Calculations on InCl in Cmcm with r2SCAN, averaged at 300 K yield a mean hole effective mass m$_{h}$* of 0.33 m_e.
With r2SCAN, averaged at 300 K, we obtain for CrSeI in F-43m a mean hole effective mass m$_{h}$* of 3.61 m_e.
With r2SCAN, averaged at 300 K, we obtain for Li$_{2}$Be$_{2}$SiTe$_{5}$ in C2 a mean hole effective mass m$_{h}$* of 0.52 m_e.
Calculations on CdI2-type manganese iodide with r2SCAN+rVV10, averaged at 300 K yield a mean hole effective mass m$_{h}$* of 2.10 m_e.
With r2SCAN+rVV10, averaged at 300 K, we obtain for SrZn$_{2}$As$_{2}$ in P-3m1 a mean hole effective mass m$_{h}$* of 0.33 m_e.
With a calculation of effective masses (r2SCAN on HSE06+D3's structure, without spin-orbit coupling), we obtain for YSBr in Pmmn a mean hole effective mass m$_{h}$* of 0.59 m_e, an electron effective mass for density of states calculations of 1.07 m_e, a m*$_{e}$ along the lightest axis of 0.52 m_e, an effective electron mass m$_{n}$* in the direction of largest mass of 2.16 m_e, a splitting between the lowest and next conduction bands at the conduction band minimum of 0.43 eV and a valence-band DOS effective mass of 1.28 m_e.
Calculations on SrBi2O4 in C2/m with r2SCAN+rVV10, averaged at 300 K yield a mean hole effective mass m$_{h}$* of 2.24 m_e.
With r2SCAN, averaged at 300 K, we obtain for triclinic magnesium pyroborate a mean hole effective mass m$_{h}$* of 5.12 m_e.